First-principles data

PW91 gives ZrTi2C (P63/mmc) a mean density of states in a window of roughly ±0.4 eV centred on E_F of 0.828 states/eV per atom.
PBE gives TaNbSe3 (P21/m) a shortest nearest-neighbor distance of 2.533 Å.
PBEsol gives a (111) slab of magnesium silicide (around 15 angstroms thick, outermost magnesium swapped out for beryllium) an electron affinity of 4.6 eV.
PBE predicts that a (100) slab of intermetallic AgCuAl (around 8 angstroms thick, outermost silver swapped out for iridium) has a mean NN distance of 2.548 Å, a vertical distance between the top and bottom atoms of 6.567 Å and a nearest-neighbour distance from a substitution site to the rest of the slab of 2.479 Å.
WC gives PdAsSe (P213) a mean density of states in a window of roughly ±0.4 eV centred on E_F of 0.430 states/eV per atom.
PBE+rVV10L predicts that hexagonal silicon carbide (P6₃/mmc) has a mean density of states in a window of roughly ±0.2 eV centred on E_F of 0.116 states/eV per atom.
LDA predicts that phosphorus at the arsenic position in rock-salt tin arsenide (1 out of 16) has a substitution energy of 0.1 eV.
r2SCAN gives monoclinic AlIn₂BP₄ (Cm) a Debye temperature Θ_D from the average sound velocity of 408.4 K.
PBE+D3(BJ) gives sulfur at the selenium position (site 1 of 2) in trigonal Ti₃Se₂Te₄ (P3m1) (1 out of 8) a substitution energy of -0.4 eV.
PBE gives the (010) surface of monoclinic lithium gallium aluminum oxide Li₂GaAlO₄ (C2/m) (film thickness 7.1 Å) an ionization energy of 5.8 eV.
r2SCAN gives the (001) surface of B1 niobium monocarbide (film thickness 4.5 Å) a work function of 3.3 eV. In experiments on NbC (Fm-3m), the work function is 4.02 eV (298 K).
r²SCAN+SOC gives Sc5Ta5Ge6 (Pm) (remark: doubtful: it includes the strain energy of another functional's geometry) a formation energy per atom of -0.6 eV atom⁻¹.
revPBE predicts that P substituting for Si in Ge5Si (P3m1) (1 in 4) (remark: doubtful) has a total magnetization of the cell of 0.315 μ_B and a largest local spin magnetic moment μ_spin of 0.065 μ_B.
PBE predicts that orthorhombic lutetium scandium nitride Lu₂Sc₃N₅ (Immm) has a VRH shear modulus G of 152.9 GPa and a Hill-averaged Young's modulus of 364.4 GPa.
HSE06 predicts that a two-dimensional structure of Pt₃Se₄S₂ (remark: doubtful: it includes the strain energy of another functional's geometry) has a mixing enthalpy ΔH_mix with respect to PtSe₂ and PtS₂ in the same 2D structure of 4.872 meV per atom.
r²SCAN+rVV10 gives potassium at the strontium position in orthorhombic SrB₄S₇ (Pmn2₁) (1 out of 4) (remark: doubtful: the moment doesn't fit the electron count, so bands are partly filled on this k-mesh) a computed largest energy gap near the Fermi level of 2.954 eV and a computed electronic gap between occupied and empty levels of 0.000 eV.
PBEsol predicts that Tl3AsSeS2 (Cm) has a formation energy per atom of -0.3 eV atom⁻¹.
PBEsol gives W2C (Pbcn) a mean atomic volume of 12 Å³/atom.
MACE-MPA-0 (machine-learned potential) gives the (001) surface of monoclinic intermetallic Co₂CuAl (C2/c) (film thickness 6.2 Å) a γ_surf of 1.5 J/m^2.
PET-OMat-S+D3(BJ) (machine-learned potential) predicts that a two-dimensional structure of rhombohedral ScAsSe₂Te (R3m) (2L) has a cleaving energy of 0.7 J/m^2.
WC predicts that the (11-20) surface of Cd2SSe (R3m) (4.3 Å film) (remark: doubtful: it includes the strain energy of another functional's geometry) has a γ_surf of 0.3 J/m^2.
HSE06@PBE predicts that the (001) surface of monoclinic HZO (P2₁) (film thickness 15.9 Å) has a computed minimum vertical band gap of 4.251 eV.
SevenNet-l3i5 (machine-learned potential) gives monoclinic Si₂Te₃S (C2) a formation energy per atom of -0.2 eV atom⁻¹.
PBEsol gives AuAg (R-3m) a cell length a of 2.881 Å, a lattice constant c of 14.01 Å, a density of 15.08 g cm⁻³, a mean NN distance of 2.867 Å and a shortest nearest-neighbor distance of 2.867 Å.
HSE06 predicts that the (110) surface of zinc-blende copper(I) chloride (F4̄3m) (film thickness 5.6 Å) has a computed energy band gap of 3.0 eV. Measurements on bulk CuCl (F-43m) find a band gap of 3.3 eV (approximate).
PBEsol predicts that tetragonal tungsten molybdenum boride WMoB₂ (I4̄m2) has a mean atomic volume of 10 Å³/atom.
PET-OMat-S (machine-learned potential) predicts that Cd substituting for In (site 4 of 4) in In2AlSb3 (P3m1) (1 in 12) has a substitution energy of 0.4 eV.
HSE06@PBE gives the (100) surface of In2AlP2As (Imm2) (8.3 Å film) an ionization energy of 5.7 eV.
PET-OMat-S (machine-learned potential) predicts that the (100) surface of TiWO4 (P-421m) (9.6 Å film) has a γ_surf of 1.1 J/m^2.
RPBE predicts that a (001) slab of vanadium disilicide (approximately 10 Å thick) has a mean density of states in a window of roughly ±0.2 eV centred on E_F of 0.772 states/eV per atom.
rev-vdW-DF2 predicts that antimony at the selenium position in trigonal MoSeTe (P3̄m1) (1 out of 8) has a substitution energy of 1.6 eV.
PBE0@PBE predicts that the (11-20) surface of KNO3 (R3m) (11.0 Å film) has a computed energy band gap of 6.0 eV.